Simulation summary

| formula | space group | system | method | remark | result |
|---|---|---|---|---|---|
| indium antimonide (InSb) | F-43m | substitutional As on the In site at the (111) intrinsic stacking fault, q = 0 | HSE06 on r²SCAN geometries (VASP) | not checked against measurements; the reference site may not be converged | ΔE_seg (site adjacent to the fault plane, nearest position, negative = segregation favored) -0.029 eV |
| otherwise clean Si(001)-2×1 | - | reaction Ge2H5* → GeH2* + GeH3* (decomposition of an adsorbed fragment; the group's GeH3 moves to a surface Si atom that is two bonds from its site, and its Ge atom bonds to a surface Si atom that is three or more bonds from its site) at the two atoms of one dimer (Si-Ge2H5 and Si-H), 2.36 nm² cell | HSE06-D3(BJ)//r²SCAN+rVV10 | not checked against measurements; other bonds change too; the surface rearranged as it relaxed | ΔE_rxn -0.21 eV |
| non-crystalline HfO2 with 6.7 surface OH groups per square nanometer | - | reaction [C4H10O3P]H* + Hf(OtBu)4 → [C4H10O3P]Hf(OtBu)3* + tBuOH (Hf(OtBu)4 = tetrakis(tert-butoxo)hafnium) at a full inhibitor layer of butylphosphonic acid (bound by BuPO3H2 + OH* → PC4H10O3* + H2O; 3.3 per nm²), surface cell area 1.19 nm² | r²SCAN+rVV10 | one patch of a glass that a learned potential made | shorter reacting H–O bond distance at the saddle point 1.06 Å; max of the two reacting H-O distances at the TS 1.40 Å; shorter reacting Hf–O bond distance at the saddle point 2.14 Å; max of the two reacting Hf-O distances at the TS 2.86 Å |
| TiO2 anatase | - | -3% biaxially strained (001) film, I41/amd structure, axes as in the parent anatase cell, taking a ≤ b | PBEsol | the same calculation in PBEsol on the r2SCAN+rVV10 structure missed its lab check | a-axis high-frequency permittivity ε∞ 6.75; high-frequency dielectric constant along b 6.75; ε^∞_cc 6.07 |
| bare NiAl(110) | - | F atom (bonded to Si; one of 2 alike) of intact adsorbed SiF4, coverage 1.08 per nm² | r²SCAN ΔSCF on r²SCAN+rVV10 geometries | its lab check passed, but had no case like this; partly dissociated, with a bond stretched by over 18% | F 1s core-level binding energy relative to EF (calibrated against one experimental peak) 685.74 eV |
| gas-phase silyl group transfer between ZnCl2 and Si2H6 producing Zn(SiH3)Cl and SiH3Cl | - | - | ωB97X-D3(BJ) | - | Zn-Si distance (new bond, first product) 2.34 Å; Mayer bond order of the first product's new zinc–silicon bond 0.98; Hirshfeld partial charge on the Zn atom of the first product 0.42 e; newly formed Si–Cl bond distance in product 2 2.05 Å; Mayer bond index for the Si-Cl bond formed in the second product 1.13; Si Hirshfeld charge (product 2) 0.34 e |
| melt-quenched amorphous InGaZnO4 (quench rate 3 K/ps) | - | O atom (bonded to 1 In and 2 Ga; 3.30 Å from the defect) at an O vacancy (charge 0; the missing O was bonded to 2 In and 1 Ga; nearest metals Ga at 1.6 Å, In at 1.8 Å, In at 2.4 Å, Ga at 3.3 Å and Zn at 3.4 Å) | HSE06 on r²SCAN geometries | such values missed their lab check; a learned potential made the glass | ¹⁷O QCC (C_Q) 6.21 MHz |
| Co(PF3)3 adsorbed on Al/Co-terminated CoAl(110) | - | - | optB88-vdW//rev-vdW-DF2 | the same calculation in rev-vdW-DF2 missed its lab check; some starts fell apart, so it may be short-lived | E_f (vs. Co(s), HF(g), PH3(g), H2(g)) -7.84 eV |
| the gas-phase reaction Ni(acac)2 + H2 → NiH(acac) + Hacac | - | acac: acetylacetonato | PBE0-D3(BJ) | not checked against measurements; a ground state's spin is unsure | ΔrH(298 K) 149.2 kJ mol⁻¹; ΔS of reaction at T = 298 K and p = 1 bar 113 J/(mol K) |
| TiTaN2 | I41/amd | Ni_i diffusion, ordered alloy | PBEsol on r²SCAN geometries | not checked against measurements | activation energy for migration in the [100] direction 0.83 eV; migration barrier in all three dimensions 0.90 eV; formation energy of the highest transition state for Ni migration, referenced to bulk Ni 6.76 eV |
| monoclinic gallium oxide | - | vacancy-In pair (V_Ga–In_Ga), ground-state configuration in each charge state | r²SCAN | not checked against measurements | relaxation volume in charge state -2 with the Fermi level at the valence band maximum 8.2 Å3; relaxation volume of the defect with charge -2, electron chemical potential at the CBM -6.2 Å3 |
| amorphous InGaZnO_x (In/Ga/Zn molar ratio 2/1/1) | - | O atom (bonded to 1 In, 1 Ga and 2 Zn; to 1 In and 2 Zn without the defect; 3.82 Å from the defect) at interstitial H (charge -1; as H on metal; nearest metals Zn at 1.6 Å, In at 1.8 Å, In at 3.2 Å, In at 3.4 Å and Ga at 3.5 Å) | r²SCAN | not checked against measurements; a learned potential made the glass; usually not the lowest form at this charge; includes a lasting rearrangement of the glass; without the cell's charged background, about 0.2 eV higher per unit of positive charge; with the core hole its sign may differ | O 1s XPS binding energy shift (initial-state approximation) referenced to the mean of all O sites in the defect-free film -0.21 eV; ΔEB(O 1s, initial state) with respect to the same site in the defect-free cell 0.30 eV |
| monoclinic zirconia | P21/c | H-La pair (H_i–La_Zr), charge 0, C1 symmetry, local vibrational mode: the highest of 2, mainly a stretch of O-H | PBEsol at r²SCAN's lattice | the structure may be metastable in r2SCAN; rough, as the stretch pulls hard on its neighbours | vibrational frequency in the harmonic approximation 3130 1/cm |
| amorphous InGaZnO_x (In/Ga/Zn molar ratio 1/3/2) | - | O atom (bonded to 1 In and 3 Ga; 3.75 Å from the defect) at interstitial H (charge -1; as H on metal; nearest metals Zn at 1.7 Å, Zn at 2.1 Å, Ga at 2.5 Å, In at 3.2 Å and Zn at 3.4 Å) | LAK on r²SCAN geometries | such values missed their lab check; a learned potential made the glass; usually not the lowest form at this charge | ¹⁷O QCC (C_Q) 2.76 MHz |
| SrTiO3 (amorphous) | - | reaction Ti-O + H2O → Ti-OH + H-O of one molecule with one Ti-O bond, for one 1.83 Å bond taken as typical, with O (coordinated to 2 Ti and 2 Sr, at 90°, 94° and 129° to the bond) displaced from the attacked Ti (5-fold coordinated by O) | PBE0-D3(BJ) on r²SCAN+rVV10 geometries | the same calculation in r2SCAN+rVV10 missed its lab check on reaction energies; a learned potential made the glass; other bonds change too; the search is unsure in glasses with a metal; the attacked bond doesn't fully break | reaction energy relative to the gas-phase molecule and the pristine glass (negative = exothermic) -0.15 eV |
| gas-phase reaction W(OEt)6 → WH(OEt)5 + MeCHO | - | - | ωB97M-V//PBE0-D3(BJ) | not checked against measurements | ΔrH(298 K) 157.4 kJ mol⁻¹; ΔrG (298 K, 1 bar) 102 kJ mol⁻¹; ΔrG (500 K, 1 bar) 62 kJ mol⁻¹; ΔrG (700 K, 1 bar) 24 kJ mol⁻¹ |
| interstitial O in amorphous In-Ga-Zn-O with an In:Ga:Zn atomic ratio of 1:1:2 | - | peroxide-type site, coordination in charge state 0: O_a (Ga 1.96 Å, Zn 2.06 Å), O_b (Ga 1.88 Å, Zn 1.93 Å) | r²SCAN | a learned potential made the glass; not checked against measurements, and a related check on crystals missed; one site in one model | (0/2-) charge transition level above the VBM 0.12 eV |
| Cl-covered Si(001)-2×1 | - | reaction SiCl2(g) + Cl* → SiCl3* (insertion in a surface bond) at a surface Ge atom next to Si, 2.36 nm² supercell | transition-state theory on rev-vdW-DF2//r²SCAN+rVV10 | not checked against measurements | log10 of the rate in s⁻¹ per unoccupied site for gas-phase reactant at 1 Torr crossing the barrier at 400 °C 0.9; log10 of the rate in s⁻¹ per unoccupied site for gas-phase reactant at 1 Torr crossing the barrier at 600 °C 1.0; log10 of the rate in s⁻¹ per unoccupied site for gas-phase reactant at 1 Torr crossing the barrier at 800 °C 1.2; log10 of the rate in s⁻¹ per unoccupied site for gas-phase reactant at 1 Torr crossing the barrier at 1000 °C 1.3; log₁₀ of the first-order rate constant for reaction from the adsorbed state, in s⁻¹, at 400 °C 9.9; log₁₀ of the first-order rate constant for reaction from the adsorbed state, in s⁻¹, at 600 °C 10.3 |
| the reaction Rh(acac)2* → Rh(CH3C(O)CHC(CH2)O)(acac)* + H* on Rh(211) | - | acac: acetylacetonate | harmonic transition-state theory on RPBE//rev-vdW-DF2 | - | log10 kf(200 °C) in s⁻¹ 5.5; log10 kf(300 °C) in s⁻¹ 6.4; log10 kf(400 °C) in s⁻¹ 7.0; log10 of the site-normalized backward rate constant in s⁻¹ at unit coverages, 300 °C 4.6 |
| LaAu | Pnma | crystal structure from r²SCAN, cell edges b, c, a in order of increasing length | r²SCAN + Boltzmann transport with a constant mean free path | not checked against measurements | Δρ⊥/ρ0 (orbital, averaged over three axes, Bλ = 100 T·nm) 4.6 %; Δρ⊥/ρ0 (orbital, averaged over three axes, Bλ = 1000 T·nm) 110 %; orbital Δρ/ρ (B ∥ I, three-axis average, Bℓ = 100 T nm) 2.0 %; orbital Δρ/ρ (B ∥ I, three-axis average, Bℓ = 1000 T nm) 29 % |
| α-quartz silica | - | C-C pair (C_Si–C_O), charge +1, spin 1/2, about C1 symmetry, nucleus: O with 1 C at 1.28 Å and 1 Si at 1.71 Å, 2.41 Å from the atom with the most spin | HSE06 | - | Np↑ − Np↓ in the atom's PAW sphere 0.037 electrons |
| neutral Ge atom interacting with a neutral Ag atom in vacuum | - | lab energies for Ag on stationary Ge, classical scattering off the repulsive wall of the lowest electronic state found | scalar-relativistic r²SCAN | not checked against measurements | cross-section for nuclear stopping at an energy of 249 eV 526 eV Å²; cross-section for nuclear stopping at an energy of 746 eV 1030 eV Å²; cross-section for nuclear stopping at an energy of 2485 eV 1860 eV Å²; cross-section for nuclear stopping at an energy of 7456 eV 2960 eV Å² |
| ZnO (P63mc) with Hf on 2.08% of the Zn sites (8.8×10²⁰ cm⁻³) | - | periodic array of neutral dopants, at the undoped r2SCAN lattice, no spin-orbit coupling | TASK on r²SCAN geometries | not checked against measurements | penetration of the Fermi level into the rigid conduction band of the undoped host filled with as many electrons 1.400 eV; Fermi-level density of states N(EF) for the same number of electrons in rigid host bands 2.5e+21 per eV per cm³ |
| an isolated pair of neutral Se and Mo atoms | - | lowest electronic state found, the interaction energy over the bare nuclei's repulsion | scalar-relativistic r²SCAN | not checked against measurements | screening function φ(2.2 Å) -0.000340 |